Simulation summary

* La2NiIr (Cm): AM05 density of states within about 0.4 eV of the Fermi level 1.024 states/eV per atom